Simulation summary

tetragonal ThSnN [#129]
functional: r2SCAN+rVV10, harmonic
lowest optical phonon at Γ (negative if imaginary) by r2SCAN: 38 cm⁻¹
highest phonon at Γ without the LO shift by r2SCAN: 546 cm⁻¹
lowest phonon among the waves that double the cell (negative if imaginary) by r2SCAN: 21 cm⁻¹
most imaginary phonon (negative, or 0 if there is none) by r2SCAN: 0 cm⁻¹
top of the phonon spectrum by r2SCAN: 659 cm⁻¹
mean phonon frequency by r2SCAN: 222 cm⁻¹